YFeB in P4/nmm, No. 129
functional: r²SCAN
remark: doubtful: it relaxed to a cell whose proportions differ from the given one's by over 8%
density of states within about 0.2 eV of the Fermi level: 0.580 states/eV per atom
spin polarisation near the Fermi level: -27.07 %
largest spin moment on one atom: 1.848 μB

HfZn3Ga3 in R-3m, No. 166, biaxially strained by -0.5% in the (0001) plane
functional: PBEsol
density of states within about 0.2 eV of the Fermi level: 0.269 states/eV per atom
energy relative to the unstrained cell: 0.613 meV/atom
mean in-plane stress, positive in tension: -1.181 GPa

Hf2FeCo6 in C2/m, No. 12, biaxially strained by +3% in the (010) plane
functional: WC
density of states within about 0.2 eV of the Fermi level: 1.353 states/eV per atom
spin polarisation near the Fermi level: -52.31 %
largest spin moment on one atom: 2.117 μB

CTe2 in P-3m1
functional: rev-vdW-DF2
density of states within about 0.2 eV of the Fermi level: 0.635 states/eV per atom
mean Fermi velocity: 6.754 10⁵ m/s
energy relative to the Pa-3 structure: 108.3 meV/atom

Fe5Ge in Cmmm, No. 65
functional: r²SCAN
density of states within about 0.2 eV of the Fermi level: 0.552 states/eV per atom
spin polarisation near the Fermi level: -41.83 %
largest spin moment on one atom: 2.742 μB

Zr2Pt6B in Fm-3m, No. 225
functional: PBEsol
density of states within about 0.2 eV of the Fermi level: 1.112 states/eV per atom

CrMoC2 in P-6m2
functional: HSEsol
density of states within about 0.2 eV of the Fermi level: 0.205 states/eV per atom
mean Fermi velocity: 4.609 10⁵ m/s
shear modulus (Hill average): 276.8 GPa
Young's modulus (Hill average): 676.4 GPa
elastic constant C11: 694.0 GPa
elastic constant C12: 245.1 GPa

RhPt5 in P4/mmm, No. 123, biaxially strained by +4.5% in the (001) plane
functional: PBEsol
density of states within about 0.2 eV of the Fermi level: 1.809 states/eV per atom
energy relative to the unstrained cell: 45.20 meV/atom
mean in-plane stress, positive in tension: 9.005 GPa

In4GaN4Sb in R3m, No. 160
functional: TASK
density of states within about 0.2 eV of the Fermi level: 0.113 states/eV per atom

diiron silicide in P-3m1, No. 164, biaxially strained by +0.5% in the (0001) plane
functional: MS1
remark: doubtful
density of states within about 0.2 eV of the Fermi level: 0.255 states/eV per atom
spin polarisation near the Fermi level: 96.58 %
largest spin moment on one atom: 2.665 μB

PtAgCuAl in Pmmm, -0.8% biaxial strain in the (001) plane
functional: SCAN
density of states within about 0.2 eV of the Fermi level: 0.330 states/eV per atom
mean Fermi velocity: 7.896 10⁵ m/s

A15 V3Co
functional: PBEsol
density of states within about 0.2 eV of the Fermi level: 0.769 states/eV per atom

TiPt3Li2 in Cmmm, No. 65
functional: rev-vdW-DF2
density of states within about 0.2 eV of the Fermi level: 0.327 states/eV per atom

CuNi2IO6 in R3, No. 146
functional: PBEsol
density of states within about 0.2 eV of the Fermi level: 0.520 states/eV per atom
spin polarisation near the Fermi level: -57.68 %
largest spin moment on one atom: 1.321 μB

aluminum antimonide in P6_3/mmc, No. 194
functional: r²SCAN
density of states within about 0.2 eV of the Fermi level: 0.311 states/eV per atom
mean Fermi velocity: 8.437 10⁵ m/s
energy relative to the Cm structure: -136.6 meV/atom

GeSe2 in P63/mmc
functional: vdW-DF3-opt1
density of states within about 0.2 eV of the Fermi level: 0.510 states/eV per atom
energy relative to the P41212 structure: 182.7 meV/atom